clean, distorted cubic TaN(100) surface, surface Ta atom (bonded to H and 5 N; 0.6 Å below the adsorbate-free surface's top heavy atom; one of 3 alike) beside intact adsorbed SiH3(NiPr2), surface coverage 0.65 nm⁻² by r²SCAN ΔSCF on r²SCAN+rVV10 geometries (remark: its lab check passed, but had no case like this; the thin slab distorts; the surface is metastable, as it has a lower form; the slab is probably too thin, so it may be 0.4 eV off; at best metastable, as a reacted form is lower) → Ta 4f7/2 BE shift from the substrate signal -0.28 eV, initial-state part of BE(Ta 4f7/2) − BE(substrate Ta 4f7/2) -0.39 eV, final-state (screening) contribution to the Ta 4f7/2 binding energy shift from the substrate line 0.11 eV